DFT results

Sc₄InGaN₂ in P-6m2, (11-20) facet, 4.8 Å film by r2SCAN+SOC (remark: doubtful: it includes the strain energy of another functional's geometry) -> surface energy γ 1.57 J/m²
HfTi₂C₂N in I4mm, (110) facet, 4.4 Å film by DFT (r2SCAN) -> surface energy γ 1.71 J/m²
Zr8Au in I4/mmm, (101) surface, 11.6 Å film by EAM (force field) -> surface energy γ 1.43 J/m²
Y₃NiIn₃Sn₂ in P-62m, (10-10) facet, 13.0 Å film by mBEEF (remark: doubtful: it includes the strain energy of another functional's geometry) -> surface energy γ 0.78 J/m²
CaNiIn₄ in Cmcm, (110) facet, 12.7 Å film by hybrid DFT (HSE06) (remark: doubtful: it includes the strain energy of another functional's geometry) -> surface energy γ 0.87 J/m²
AuCu3-type UIr₃, (111) facet, 6.9 Å film by r2SCAN+SOC (remark: doubtful: it includes the strain energy of another functional's geometry) -> surface energy γ 2.28 J/m²
V₅Al₄ in I4/mmm, (110) facet, 6.1 Å film by DFT-PBEsol -> surface energy γ 1.85 J/m²
CaZn2Al2 in P4/nmm, (110) surface, 4.1 Å film by DFT-PBEsol -> surface energy γ 1.08 J/m²
post-perovskite calcium iridate, (110) facet, 12.1 Å film by hybrid DFT (HSE06) (remark: doubtful: it includes the strain energy of another functional's geometry) -> surface energy γ 1.60 J/m²
TaIr in Pmma, (001) surface, 14.4 Å film by PET-OMAD-S (machine-learned potential) -> surface energy γ 2.65 J/m²
Mg3Se2Te in Cc, (010) surface, 6.5 Å film by HISS (remark: doubtful: it includes the strain energy of another functional's geometry) -> surface energy γ 0.46 J/m²
InGa4As4Sb in Cm, (010) surface, 8.2 Å film by hybrid DFT (HSE06) -> surface energy γ 0.57 J/m²
L21 HfPd₂Al, (110) facet, 4.5 Å film by PET-OMAD-S (machine-learned potential) -> surface energy γ 1.46 J/m²
Ti₃Ir₂Ge₃ in P-62m, (10-10) facet, 18.3 Å film by DFT-PBEsol -> surface energy γ 2.24 J/m²
In₆Ga₂Bi in C2/m, (100) facet, 9.6 Å film by DFT (r2SCAN) (remark: doubtful: it includes the strain energy of another functional's geometry) -> surface energy γ 0.34 J/m²
BaSr2Pd2 in Cmc21, (100) surface, 4.5 Å film by DFT (r2SCAN) -> surface energy γ 0.53 J/m²
Sn₅HgSe₆ in C2/m, (010) facet, 18.8 Å film by optPBE-vdW (remark: doubtful: it includes the strain energy of another functional's geometry) -> surface energy γ 0.39 J/m²
Ba₈ZnGa₂ in C2/m, (010) facet, 8.6 Å film by hybrid DFT (HSE06) (remark: doubtful: it includes the strain energy of another functional's geometry) -> surface energy γ 0.38 J/m²
BaIrPtO₆ in P312, (11-20) facet, 10.6 Å film by DFT (r2SCAN) -> surface energy γ 1.10 J/m²
VAu₈ in I4/mmm, (001) facet, 4.0 Å film by DFT (r2SCAN) (remark: not the ground state) -> surface energy γ 1.18 J/m²
NiAgZn4 in C2/m, (100) surface, 17.2 Å film by DFT (r2SCAN) -> surface energy γ 0.98 J/m²
Ga₂PAs in R-3m, (0001) facet, 13.0 Å film by PET-OMAD-S (machine-learned potential) -> surface energy γ 1.08 J/m²
Mg3BN3 in P63/m, (0001) surface, 11.2 Å film by DFT (r2SCAN) -> surface energy γ 0.78 J/m²
V₅GaAl₂ in I4/mmm, (100) facet, 3.7 Å film by r2SCAN+SOC (remark: doubtful: it includes the strain energy of another functional's geometry) -> surface energy γ 2.14 J/m²